| compound | space group | system | method | remark | result |
|---|---|---|---|---|---|
| Ca4Rh2CuZn | P-6m2 | - | r2SCAN+rVV10 | - | reflectance (λ = 450 nm) 51 %; reflectance (λ = 550 nm) 51 %; reflectance (λ = 633 nm) 50 %; reflectance (λ = 650 nm) 50 % |
| RbThReN4 | P21/m | - | r2SCAN | - | NN Re–N separation 1.78 Å; NN Th–N separation 2.40 Å; NN Rb–N separation 2.96 Å |
| Ni5Ir | C2/m | - | r2SCAN | - | Fermi-level density of states g(E_F) in the presence of SOC 1.13 per eV per atom; cohesive energy including spin-orbit coupling 4.87 eV atom⁻¹ |
| La(SeO3)F | P21/c | - | r2SCAN shifted to the HSE06 gap | - | refractive index n for 589 nm light polarised at 27° to the c axis 1.76; refractive index at 589 nm for light polarized along b 1.86; principal refractive index at 589 nm (15° from a) 1.93 |
| Mg3VIr4 | P4/mmm | 193Ir Mössbauer spectrum | r2SCAN | - | mean IS (vs. metallic Ir) 0.20 mm/s |
| Ta2Nb6W | P-1 | - | r2SCAN | metallic, and in good metals electrons carry most of the heat | ratio of bulk to shear moduli (K/G) 4.41; longitudinal sound velocity 4.68 km s⁻¹; sound velocity v_T (shear mode) 1.95 km s⁻¹; Debye-averaged speed of sound 2.21 km s⁻¹; T_D 252 K; κ_min 0.70 W/m·K |
| C4H13GaN2 | P-1 | - | r2SCAN+rVV10 | - | mean Bader charge on nitrogen atoms -0.83 e; mean Bader charge on hydrogen atoms 0.04 e; mean Bader charge on gallium atoms 1.44 e; mean Bader charge on carbon atoms -0.06 e |
| Sc3Zn2Si3 | Cmcm | - | r2SCAN | - | colour parameter L* 76; color coordinate a* -3; CIE 1976 b* coordinate 1; CIE 1976 a,b chroma 3 |